Computed values

Crystal; Case; Method; Remark; Result
borophosphosilicate glass (Si₂₈B₆P₄O₇₅, B:P:Si = 3:2:14); reaction B-O + HCl → B-Cl + H-O of one molecule with one B-O bond, at one 1.37 Å bond picked for a low transition state, with the attacked B bonded to 3 O, and the leaving O to 1 B and 1 Si at an angle of 127° to the bond, with the molecule beside it, before it reacts; r2SCAN+rVV10; the glass is a bond-switching model; "net charge on the attacked B by Bader partitioning 2.43 e; Bader charge on the leaving O atom -1.62 e; atoms-in-molecules (AIM) net charge of the molecule's chlorine -0.37 e; transferred-H Bader charge 0.36 e"
amorphous sp²-bonded BN; reaction B-N + NH3 → B-NH2 + H-N of one molecule with one B-N bond, at one 1.46 Å bond picked as typical, with the attacked B bonded to 3 N, and the leaving N to 3 B at angles of 106° and 128° to the bond, at the transition state; r2SCAN+rVV10; "the glass is a bond-switching model; other bonds change too; the highest of 2 saddles"; "net charge on the attacked B by Bader partitioning 2.27 e; Bader charge on the leaving N atom -2.09 e; atoms-in-molecules (AIM) net charge of the molecule's nitrogen -1.52 e; transferred-H Bader charge 0.48 e"
boron-doped amorphous silica (4 B per 15 Si, Si₃₀B₈O₇₂ supercell); reaction B-O + HF → B-F + H-O of one molecule with one B-O bond, after reaction at one typical site with bond length 1.36 Å, attacked B bound to 3 O, leaving O bound to 1 B and 1 Si with a bond angle of 143°; r2SCAN+rVV10; the glass is a bond-switching model; "net charge on the attacked B by Bader partitioning 2.44 e; Bader charge on the leaving O atom -1.44 e; atoms-in-molecules (AIM) net charge of the molecule's fluorine -0.86 e; transferred-H Bader charge 0.66 e"
amorphous SiBCN with 8% H (modelled as Si28B24N54C8H10); reaction B-N + NH3 → B-NH2 + H-N of one molecule with one B-N bond, at one 1.58 Å bond picked as typical, with the attacked B bonded to 3 N, and the leaving N to 3 B and 1 Si at angles of 103°, 106° and 136° to the bond, in the product; r2SCAN+rVV10; "the glass is a bond-switching model; other bonds change too"; "net charge on the attacked B by Bader partitioning 2.28 e; Bader charge on the leaving N atom -1.95 e; atoms-in-molecules (AIM) net charge of the molecule's nitrogen -1.76 e; transferred-H Bader charge 0.39 e"